Compound  Space group  System  Method  Remark  Result
V2GaC  R-3m  -  PET-OMat-S (machine-learned potential)  -  atomic volume 12.2 A^3/atom
ZnHg3SSeTe2  Cm  -  Stillinger-Weber (force field)  -  incompressibility 53 GPa
Ga2AlBN4  R3m  -  GGA-PBEsol  doubtful  average electron effective mass 0.40 m_e
HfTiCN  R3m  at a pressure of 7.5 GPa  PET-OMat-S (machine-learned potential)  -  lowest optical-branch frequency at the BZ center (negative for an imaginary mode) 180.9 1/cm